DFT results

1. Sr2CoRhO5 (space group Cmc21): r2SCAN+U density of states effective mass for electrons 8.2 m₀, effective DOS Nc (T = 300 K) 5.9e+20 cm^-3, gap to the next-higher conduction band in the same spin channel 0.00 eV, hole eff. mass 7.5 m₀, hole DOS effective mass 14 m₀, NV (300 K) 1.3e+21 cm^-3
2. Na2Al2Se3S (space group C2): r2SCAN+rVV10 density of states effective mass for electrons 0.25 m₀, effective DOS Nc (T = 300 K) 3.2e+18 cm^-3, energy difference between the first and second conduction bands 0.52 eV, hole eff. mass 1.2 m₀, hole DOS effective mass 1.5 m₀, NV (300 K) 4.8e+19 cm^-3
3. tetragonal YBi₂O₄At (space group P4/mmm): r2SCAN meta-GGA density of states effective mass for electrons 0.20 m₀, effective DOS Nc (T = 300 K) 2.3e+18 cm^-3, energy difference between the first and second conduction bands 2.02 eV, hole eff. mass 0.51 m₀, hole DOS effective mass 2.6 m₀, NV (300 K) 1.1e+20 cm^-3
4. monoclinic Rb₂NaPaTe₄ (rubidium sodium protactinium telluride) (space group P2/m): r2SCAN+rVV10 density of states effective mass for electrons 17 m₀, effective DOS Nc (T = 300 K) 1.7e+21 cm^-3, energy difference between the first and second conduction bands 0.00 eV, hole eff. mass 2.1 m₀, hole DOS effective mass 3.2 m₀, NV (300 K) 1.5e+20 cm^-3
5. La3(BO3)S3 (space group P-1): r2SCAN meta-GGA density of states effective mass for electrons 1.3 m₀, effective DOS Nc (T = 300 K) 3.6e+19 cm^-3, energy difference between the first and second conduction bands 0.50 eV, hole eff. mass 1.3 m₀, hole DOS effective mass 1.4 m₀, NV (300 K) 4e+19 cm^-3
6. NaN3 (space group R-3m): r2SCAN meta-GGA density of states effective mass for electrons 3.3 m₀, effective DOS Nc (T = 300 K) 1.5e+20 cm^-3, energy difference between the first and second conduction bands 1.44 eV, hole eff. mass 3.5 m₀, hole DOS effective mass 5.8 m₀, NV (300 K) 3.5e+20 cm^-3
7. orthorhombic EuNpO₃ (europium neptunium oxide) (space group Pnma): r2SCAN meta-GGA density of states effective mass for electrons 1.1 m₀, effective DOS Nc (T = 300 K) 2.7e+19 cm^-3, gap to the next-higher conduction band in the same spin channel 0.05 eV, separation between Ec↑ and Ec↓ 0.77 eV, hole DOS effective mass 32 m₀, NV (300 K) 4.6e+21 cm^-3
8. RbKRe2O8 (space group C2/m): r2SCAN meta-GGA density of states effective mass for electrons 11 m₀, effective DOS Nc (T = 300 K) 9.4e+20 cm^-3, energy difference between the first and second conduction bands 0.00 eV, hole eff. mass 5.6 m₀, hole DOS effective mass 9.4 m₀, NV (300 K) 7.2e+20 cm^-3
9. Li4Y3PuTe8 (space group R-3m): r2SCAN+rVV10 density of states effective mass for electrons 6.0 m₀, effective DOS Nc (T = 300 K) 3.7e+20 cm^-3, gap to the next-higher conduction band in the same spin channel 0.00 eV, separation between Ec↑ and Ec↓ 0.46 eV, hole eff. mass 0.50 m₀, hole DOS effective mass 0.35 m₀
10. LiAsSe2 (space group Cc): r2SCAN meta-GGA density of states effective mass for electrons 1.2 m₀, effective DOS Nc (T = 300 K) 3.3e+19 cm^-3, energy difference between the first and second conduction bands 1.46 eV, hole eff. mass 0.80 m₀, hole DOS effective mass 1.9 m₀, NV (300 K) 6.6e+19 cm^-3
11. tetragonal Sr₂GeO₄ (space group I4/mmm): r2SCAN meta-GGA density of states effective mass for electrons 0.42 m₀, effective DOS Nc (T = 300 K) 6.8e+18 cm^-3, energy difference between the first and second conduction bands 2.12 eV, hole eff. mass 1.8 m₀, hole DOS effective mass 3.5 m₀, NV (300 K) 1.6e+20 cm^-3
12. monoclinic AgScTe₂ (silver scandium telluride) (space group P2/m): r2SCAN+rVV10 density of states effective mass for electrons 0.59 m₀, effective DOS Nc (T = 300 K) 1.1e+19 cm^-3, energy difference between the first and second conduction bands 0.26 eV, hole eff. mass 0.31 m₀, hole DOS effective mass 0.43 m₀, NV (300 K) 7e+18 cm^-3